First-principles data

With WC, we obtain for a neutral nitrogen monovacancy in ZrMoN2 (P-6m2) (36 atoms/cell) a density of states within about 0.4 eV of the Fermi energy of 0.318 states/eV per atom.
Calculations on a neutral scandium monovacancy (site 2 of 2) in Sc4YN5 (C2/m) (50-atom cell, chemical potentials of the pure elements) with r2SCAN+D3(BJ) (remark: doubtful: it includes the strain energy of another functional's geometry) yield a defect formation energy of 10.27 eV.
With PBEsol, we obtain for WMo (P2/m) a mean nearest-neighbour (NN) distance of tungsten for a coordination number of 8 of 2.725 Å.
Calculations on beta-Ge3N4(0001) surface (6.2 Å thick film) with PBE yield a mean nearest-neighbour distance of 1.797 Å, an extent of the slab's atomic coordinates along the surface normal of 5.285 Å and a shortest nearest-neighbor distance of 1.744 Å.